Simulation summary

| formula | symmetry | functional | ΔH_mix relative to Mg2Pb (Fm-3m) and Mg2Si (Fm-3m) [meV/atom] |
|---|---|---|---|
| Mg4PbSi | P4/mmm | LAK | 45.98 |